Compound & Space group & System & Theory & Remark & Substitutional energy [eV] \\
\hline
AgCo$_{4}$Hf & F$\bar{4}$3m, No. 216 & Pb substituting for Ag (Pb$_{\mathrm{Ag}}$), site fraction 1/4 & DFT (PBEsol) & - & 0.5 \\
PdNiSb & F-43m & Si substituting for Sb, 1 in 8 & HSE06 hybrid DFT & doubtful: it includes the strain energy of another functional's geometry & 0.7 \\
enargite-type Cu$_{3}$SbS$_{4}$ & - & Mg substituting for Cu (Mg$_{\mathrm{Cu}}$) (site 1 of 2), site fraction 1/12 & r2SCAN meta-GGA & - & -1.8 \\
BiLi$_{2}$CsBr$_{6}$ & R$\bar{3}$, No. 148 & Ni substituting for Li (Ni$_{\mathrm{Li}}$), site fraction 1/6 & SOGGA & doubtful: it includes the strain energy of another functional's geometry & 3.8 \\
ZrPt2S3Se3 & P3m1 & Te substituting for Se (site 2 of 3), 1 in 12 & rVV10 & - & 0.3 \\
AlPt$_{3}$Y$_{2}$Ge$_{4}$ & P$\bar{4}$m2, No. 115 & Pb substituting for Ge (Pb$_{\mathrm{Ge}}$) (site 3 of 3), site fraction 1/16 & r2SCAN meta-GGA & - & 1.4 \\
sillimanite (Al$_{2}$SiO$_{5}$) & Pnma, No. 62 & Cr substituting for Al (Cr$_{\mathrm{Al}}$) (6-fold site), site fraction 1/8 & r2SCAN meta-GGA & - & 2.4 \\
Ag$_{4}$TeO$_{4}$S & P2$_{1}$3, No. 198 & Au substituting for Ag (Au$_{\mathrm{Ag}}$) (6-fold site), site fraction 1/16 & MS1 & doubtful: it includes the strain energy of another functional's geometry & 0.4 \\
Fe13Ge3 & Pm-3m & Li substituting for Ge, 1 in 6 & PET-OMat-S (machine-learned potential) & - & 1.3 \\
MoSTe & Pnma & Sb substituting for S, 1 in 8 & r2SCAN+D3(BJ) & - & 2.5 \\
AgPdSr$_{2}$ & P4/mmm, No. 123 & Mg substituting for Sr (Mg$_{\mathrm{Sr}}$), site fraction 1/16 & r2SCAN+SOC & doubtful: it includes the strain energy of another functional's geometry & 0.4 \\
fluorite-type Sn$_{2}$Pt & - & Lu substituting for Pt (Lu$_{\mathrm{Pt}}$), site fraction 1/8 & r2SCAN meta-GGA & - & 1.9 \\
orthorhombic perovskite scandium aluminate & - & Mn substituting for Al (Mn$_{\mathrm{Al}}$), site fraction 1/8 & DFT (PBEsol) & - & 4.1 \\
Si$_{8}$CGe$_{7}$ & Pmm2, No. 25 & Ga substituting for Si (Ga$_{\mathrm{Si}}$) (site 4 of 6), site fraction 1/16 & DFT (PBEsol) & - & 0.5 \\
Ir$_{2}$TaTi$_{5}$ & P$\bar{4}$m2, No. 115 & Ru substituting for Ir (Ru$_{\mathrm{Ir}}$), site fraction 1/8 & MACE-MPA-0 (machine-learned potential) & - & 1.1 \\
Ag$_{3}$PdBa$_{2}$Sb$_{4}$ & P$\bar{4}$m2, No. 115 & Pb substituting for Ag (Pb$_{\mathrm{Ag}}$) (4-fold site), site fraction 1/12 & r2SCAN meta-GGA & - & 0.8 \\